[WC] GaInNa2S4 in Amm2, no. 38: computed bandgap = 1.44 eV
[DFT-PBEsol] Mn2B in Fddd, no. 70, +1.2% shear deformation between [001] and [100]: computed bandgap = 0.00 eV; vs lab value: unstrained Mn2B (phase not stated): band gap = 0 eV (a metal, no gap)